Simulation summary

Ag$_2$MgGeO$_4$ (I-4, #82) was studied in DD-r²SCANH with spin-orbit coupling, where its calculated band gap equals 2.89 eV.
Within HSE06, Ag$_2$MgSnS$_4$ (P-42m, #111) is found to have a calculated band gap of 1.59 eV.
luzonite Ga$_{0.75}$Al$_{0.25}$As (P-43m, #215) was studied in G0W0 with spin-orbit coupling, where its calculated band gap equals 1.72 eV. Experiment gives Ga0.75Al0.25As (alloy, F-43m) a band gap of 1.81 eV (film, 300 K, direct, reflectivity).
Within HSE06, Ra$_3$Ir$_2$O$_9$ (R-3c, #167) is found to have a calculated band gap of 2.37 eV.
Within HSE06, cuspidine-type Gd$_4$Ga$_2$O$_9$ is found to have a calculated band gap of 5.23 eV.
Within HSE06, clinopyroxene ZnSiO3 (C2/c) is found to have a calculated band gap of 5.55 eV.
Within HSE06, ZrCoBi (F-43m, #216) is found to have a calculated band gap of 1.33 eV.
Within G0W0 with spin-orbit coupling, PbZrO$_4$ (P-42$_1$m, #113) is found to have a calculated band gap of 2.56 eV.
NaCaBO$_3$ (Pc, #7) was studied in an optimally tuned hybrid, where its calculated band gap equals 7.76 eV.
SrWN$_3$ (P1, #1) was studied in G0W0 with spin-orbit coupling, where its calculated band gap equals 1.93 eV.
Within r²SCAN, Ca$_2$Pd$_2$Bi (P4/mbm, #127) is found to have a calculated band gap of 0.00 eV.
Within DD-RSH-CAM with spin-orbit coupling, ordered CuGa$_{0.5}$Al$_{0.5}$Se$_2$ (I-4, #82) is found to have a calculated band gap of 2.34 eV. Experimentally, CuGa0.5Al0.5Se2 (alloy) has a band gap of 2.21 eV (single crystal, 10 K, from A exciton series, wavelength-modulated reflectivity).